Compound  Case  Theory  Remark  ν at 50% cumulative κ_L [THz]  Phonon MFP Λ at κ_cum/κ_L = 50% [nm]
4H-silicon carbide  Ta dopant on a Si site, polytype 4H, cubic (k) Si site, charge state +1, N_def = 1E20 cm^-3, temperature 300 K, RTA solution, carrier scattering of phonons omitted  r2SCAN + T-matrix and Boltzmann transport  this method missed its lab check on dopants that give free carriers; the defect's scattering is probably a little low  5.5  110